Calculated properties

With DFT (r2SCAN), we obtain for NbPd6In in P4/mmm, tetragonal a Nb 4d projected DOS at the Fermi level (states/eV per Nb atom) of 0.36, a Pd 4d projected DOS at the Fermi level (states/eV per Pd atom) of 0.067, an In 5s projected DOS at the Fermi level (states/eV per In atom) of 0.018 and an In 5p projected DOS at the Fermi level (states/eV per In atom) of 0.32.

Calculations on Nb3Te in Pm-3n, cubic with DFT (r2SCAN) yield a K_0 of 176 GPa.

With DFT (r2SCAN), we obtain for Zr2Zn2Sn in Cmmm, orthorhombic a Zn quadrupolar coupling constant C_Q (absolute value) of 10.4 MHz, a position of the highest-frequency peak in the zinc NQR spectrum of 3.08 MHz, an EFG V_zz (Sn) of 12.5 ×10²¹ V/m² and a quadrupole asymmetry parameter for tin of 1.

With DFT (r2SCAN), we obtain for Nb3Mo4 in R-3, rhombohedral a C11 of 343 GPa, a C12 of 163 GPa, a C13 of 187 GPa, a C33 of 322 GPa, a C44 of 111 GPa and a C14 of 17.4 GPa.

Calculations on BiCdS2Br in C2/m, monoclinic with DFT (r2SCAN) yield a m_h* along b of 0.92 m0, a hole effective mass at 4° from the normal to the bc plane of 1.0 m0 and a hole mass 4° off the c-axis of 1.8 m0.

With DFT (r2SCAN), we obtain for LaRh2B in P6222, hexagonal a nearest-neighbour Rh–B distance of 2.13 Å and a nearest-neighbour La–Rh distance of 2.98 Å.

With r2SCAN+rVV10, we obtain for Ba3ZnGa in Cmcm, orthorhombic a lightness (L*) of 83, a CIE a* of -4, a b* of 2 and a CIELAB chroma C* of 5.

Calculations on SrGaSi in P63/mmc, hexagonal with DFT (r2SCAN) yield a modulus of rigidity (G) of 45.4 GPa, a Young's modulus of 108 GPa, a Poisson's ratio (μ) of 0.19, a mass per unit volume of 4.30 g/cc, a bulk modulus of 54.5 GPa and an elastic anisotropy index Aᵁ of 0.28.